Calculated properties

Compound  Space group  Method  Remark  Result
W2AlSi3  P4mm  r2SCAN meta-GGA  -  elastic stiffness C11 323 GPa; elastic stiffness C12 189 GPa; elastic stiffness C13 116 GPa; elastic stiffness C33 467 GPa; elastic stiffness C44 214 GPa; elastic stiffness C66 211 GPa
NbAgS4  P1, No. 1  r2SCAN meta-GGA  -  elastic stiffness C44 7.6 GPa; elastic stiffness C55 7.3 GPa; elastic stiffness C66 4.6 GPa; elastic stiffness C14 -0.3 GPa; elastic stiffness C15 -2.0 GPa; elastic stiffness C16 -2.3 GPa
Co3La5  P-1, No. 2  r2SCAN meta-GGA  -  elastic stiffness C11 60.3 GPa; elastic stiffness C12 26.2 GPa; elastic stiffness C13 29.7 GPa; elastic stiffness C22 55.5 GPa; elastic stiffness C23 30.2 GPa; elastic stiffness C33 49.4 GPa
TlC3H2S  P-1, No. 2  r2SCAN meta-GGA  -  elastic stiffness C24 1.6 GPa; elastic stiffness C25 1.0 GPa; elastic stiffness C26 0.9 GPa; elastic stiffness C34 6.1 GPa; elastic stiffness C35 4.8 GPa; elastic stiffness C36 1.8 GPa
Sn3S4  C2/m  r2SCAN+rVV10  -  elastic stiffness C46 -6.8 GPa
In4Au2Ba3  C2/m, No. 12  r2SCAN meta-GGA  -  elastic stiffness C46 -0.6 GPa
C18H16CuNa2O16  P-1, No. 2  r2SCAN+rVV10  -  elastic stiffness C11 48.7 GPa; elastic stiffness C12 15.6 GPa; elastic stiffness C13 36.3 GPa; elastic stiffness C22 36.9 GPa; elastic stiffness C23 19.5 GPa; elastic stiffness C33 81.5 GPa
Cu4Ni3Y2  Fmmm, No. 69  r2SCAN meta-GGA  elastically unstable  elastic stiffness C11 208 GPa; elastic stiffness C12 98.2 GPa; elastic stiffness C13 66.7 GPa; elastic stiffness C22 186 GPa; elastic stiffness C23 79.3 GPa; elastic stiffness C33 226 GPa
PdNi2Te4  Fd-3m, No. 227  r2SCAN meta-GGA  -  elastic stiffness C11 108 GPa; elastic stiffness C12 67.8 GPa; elastic stiffness C44 26.8 GPa
BiNiLa2  Pnma, No. 62  r2SCAN+rVV10  -  elastic stiffness C11 95.1 GPa; elastic stiffness C12 38.3 GPa; elastic stiffness C13 36.2 GPa; elastic stiffness C22 90.7 GPa; elastic stiffness C23 35.1 GPa; elastic stiffness C33 74.8 GPa
Rb2GeOSe2  C2/m, No. 12  r2SCAN+rVV10  elastically unstable  elastic stiffness C11 21.6 GPa; elastic stiffness C12 1.6 GPa; elastic stiffness C13 14.5 GPa; elastic stiffness C22 46.9 GPa; elastic stiffness C23 -2.5 GPa; elastic stiffness C33 35.1 GPa
MgB2F8  C2/m, No. 12  r2SCAN+rVV10  -  elastic stiffness C11 28.5 GPa; elastic stiffness C12 12.4 GPa; elastic stiffness C13 11.0 GPa; elastic stiffness C22 19.1 GPa; elastic stiffness C23 18.3 GPa; elastic stiffness C33 96.6 GPa
Ti6ON5  C2/m, No. 12  r2SCAN meta-GGA  -  elastic stiffness C46 26.4 GPa
AgCu2RuF8  P-1  r2SCAN meta-GGA  -  elastic stiffness C45 -2.7 GPa; elastic stiffness C46 -10.8 GPa; elastic stiffness C56 -5.2 GPa
LiTiO5As  Pnma, No. 62  r2SCAN meta-GGA  -  elastic stiffness C11 133 GPa; elastic stiffness C12 65.5 GPa; elastic stiffness C13 63.4 GPa; elastic stiffness C22 253 GPa; elastic stiffness C23 77.0 GPa; elastic stiffness C33 148 GPa
Y3LaO6  C2, No. 5  r2SCAN meta-GGA  -  elastic stiffness C11 217 GPa; elastic stiffness C12 106 GPa; elastic stiffness C13 91.0 GPa; elastic stiffness C22 203 GPa; elastic stiffness C23 107 GPa; elastic stiffness C33 218 GPa